First-principles data

Within optB88-vdW//rev-vdW-DF2, the surface reaction cyclo[CH(SiI2)CHCHCHCH]* -> cyclo[CH(SiI)CHCHCHCH]* + I* on the (131) face of C54 TiSi2, Si/Ti-terminated, in the a < b < c setting (remark: not checked against measurements) is found to have a surface reaction energy ΔE, each adsorbate in its own cell of -0.63 eV. Within LAK on r2SCAN geometries, an O atom (bonded to 2 Ga and 1 Zn; 1.75 Å from the defect) at interstitial H (charge -1; as a hydroxyl; nearest metals Ga at 2.3 Å, Ga at 2.6 Å, Ga at 2.7 Å, Zn at 3.0 Å and Ga at 3.2 Å) in Ga-Zn-O in the amorphous phase (Ga:Zn at. ratio 5:1) (remark: such values missed their lab check; a learned potential made the glass; metals trap two of the electrons; includes a lasting rearrangement of the glass) is found to have a C_Q (e²qQ/h) of ¹⁷O of -4.14 MHz. Within rev-vdW-DF2, an ordered monolayer of the carboxylic acid C13H26O2 (R-COOH → RCOO* + H*, R = dodecyl, H* on a surface anion) on bare rutile GeO2(110) (remark: not checked against measurements; sensitive to the slab's thickness; a small difference, which magnifies errors) is found to have an incremental reaction energy per added molecule (2.80 → 3.74 nm⁻², negative if exothermic) of -3.0 eV. Within r2SCAN+rVV10, the band of the antisymmetric deformation of CH3 bonded to N (the higher in wavenumber of 2 such; 2 modes per cell) at the reacting site before the step NMe2* + H* → HNMe2 (earlier: HNMe2 dissociates at a bond to H) on bare Ir(111) (1.0 nm² cell) (remark: not checked against measurements) is found to have an IR band intensity per simulation cell (electric field along the surface normal) of 3.8 km/mol. Within PBE0-D3(BJ)/SMD//B3LYP-D4, the Si-Si bond rupture of Si(OH)2-Si under attack by water (with help from H3PO4) in aqueous solution, on an edge of a ten-atom cage of silicon with H caps, as on a (100) face (cluster model) (3 further explicit waters, etchant at 1 mol/L, associative path) (remark: this method missed its lab check) is found to have a G(product complex) − G(separated reactants) at 25 °C of -47.6 kJ/mol. Within r2SCAN with HSE06 band edges, Ag on the Ti site in anatase TiO2 (remark: a further charge may be stable) is found to have a highest stable charge state of 1 e. the reaction Co(EtCp)2* → Co(cyclo[C(CHCH3)CHCHCHCH])(EtCp)* + H* on Si-terminated CoSi2(111) precovered with 6.1 Co per nm² (1.49 nm² cell) was studied in rev-vdW-DF2 (remark: this method missed its lab check on clean surfaces' barriers; it binds differently on the clean surface), where its transition-state energy relative to that on the clean surface, both referenced to the gas phase equals -1.14 eV. α-PbO2-type TiO2 with 4 P for Ti and 1 Ti vacancy in 12 formula units (lowest arrangement found, stress-free) was studied in PBEsol (remark: the same calculation in r2SCAN+rVV10 missed its lab check; the rutile cell is partly reconstructed; the α-PbO2-type cell is probably only metastable; the α-PbO2-type cell is partly reconstructed; these methods wrongly put other TiO2 phases below rutile; the α-PbO2-type cell's phonons weren't tested), where its energy with the rutile phase taken as zero equals 166.5 meV per formula unit. Within HSE06, a pair made of B on the C site and As on the Si site in 4H-SiC (4H polytype, charge +1, spin 1/2, on the quasi-cubic site of C and the quasi-cubic site of Si, about C1 symmetry, nucleus: Si with 4 C at 1.88 to 1.90 Å, 4.75 Å from the atom with the most spin) (remark: probably depends on the cell's size; rough, as it's sensitive to the k-mesh; the isotropic part lacks core polarization) is found to have a ²⁹Si a_iso of 11.0 MHz and an anisotropic part b of the silicon-29 hyperfine interaction (where A∥ = a + 2b) of -3.28 MHz. An O atom (neighbours Ga at 1.99 Å (which has 5 O), Ga at 2.01 Å (6 O), In at 2.17 Å (5 O), In at 2.49 Å (6 O); 2.28 Å from the defect) at an O vacancy with one H 2.3 Å away (charge 0; as H on metal; the missing O was bonded to 2 In and 1 Ga; the metals nearest to the vacant site are Ga at 1.6 Å, In at 1.9 Å, In at 3.3 Å, In at 3.4 Å and Ga at 3.6 Å) in amorphous InGaZnO_x (In/Ga/Zn molar ratio 2/3/1) was studied in HSE06 on r2SCAN geometries (remark: a learned potential made the glass; this form is never the stable one in HSE06), where its s-projected atomic spin population (PAW sphere) equals 0.006 electrons and its atomic p spin population (PAW sphere) equals 0.074 electrons. The reaction O-H* + BCl3 + pyridine → O-BCl2* + pyridine·HCl (first ligand exchange) on α-cristobalite SiO2(101) surface with 4.9 single silanol groups/nm² (1.63 nm² cell) was studied in r2SCAN+rVV10 (remark: the saddle covers only a later part of the step), where its zero-point correction to the activation barrier (from the start of the path) equals -0.02 eV and its ΔZPE (separated reactants → transition state) equals 0.12 eV. Interstitial Mg in InAlP2 (P-4m2) (with the pure elements as reservoirs) was studied in HSE06 (remark: a lower state may be missing; not checked against measurements), where its formation energy ΔE_f with the Fermi level at the center of the bandgap equals 1.07 eV, its most stable charge state with the Fermi level at midgap equals 2 e and its formation energy in the +2 charge state with the Fermi level at the valence band maximum equals -1.20 eV. Be diffusing by the vacancy mechanism in NbSi2 (P6_222) (on Si's site, paired with a vacancy of Si) was studied in RPBE on r2SCAN geometries (remark: not checked against measurements; activation energies built on it missed their lab check), where its in-plane migration barrier, (001) plane equals 0.83 eV, its upper-bound activation energy for migration in three dimensions equals 1.03 eV and its E_saddle,max (solute hops) − E_min (solute–vacancy pair) equals 0.83 eV. Within HSE06 (relaxed in HSE06) + transition-state theory with r2SCAN prefactors, amorphous gallium zinc oxide (Ga:Zn = 1:1 in atomic ratio) with interstitial hydrogen (162-atom sample no. 7) (remark: a learned potential made the glass; the activation energy is too high, to judge by measurements) is found to have a log10 of the defect diffusivity in cm²/s, charge +1, 100 °C of -17.3, a log10 of the defect diffusivity in cm²/s, charge +1, 200 °C of -14.1, a log10 of the defect diffusivity in cm²/s, charge +1, 300 °C of -12.0 and a log10 of the defect diffusivity in cm²/s, charge +1, 400 °C of -10.5. A C atom (bonded to H and 2 C, and to W of the surface; C-C 1.44 to 1.47 Å, C-surface W 2.19 Å; one of 2 alike) of intact adsorbed benzaldehyde on clean W(110) surface (coverage 0.88 per nm²) was studied in RPBE ΔSCF on r2SCAN+rVV10 geometries (remark: its lab check passed, but had no case like this), where its C 1s core-level binding energy (CLBE, Fermi-level reference, aligned to one measured peak) equals 283.92 eV. Within RPBE//r2SCAN+rVV10, the reaction Zr* + 4 F* + 2 SiI4(g) → Zr vacancy + ZrF2I2(g) + 2 SiFI3(g) at a top Zr atom (originally bonded to 6 F) on ZrF4 in amorphous form (1.39 nm² cell) (remark: r2SCAN+rVV10 missed its lab check on which materials etch; one site of one small amorphous model) is found to have an overall reaction energy, normalised to the number of atoms removed of 1.09 eV.